Simulation summary

CdSc4Zr in P4/mmm by HISS => density of states within about 0.4 eV of the Fermi energy 0.959 states/eV per atom
B6Mo2Ta3W in C2, monoclinic by LAK => density of states within about 0.4 eV of the Fermi energy 0.323 states/eV per atom
CSi11 in P3m1 by PBEsol => density of states within about 0.4 eV of the Fermi energy 0.092 states/eV per atom
N6NbTa5 in P-62m, hexagonal by LDA => density of states within about 0.4 eV of the Fermi energy 0.190 states/eV per atom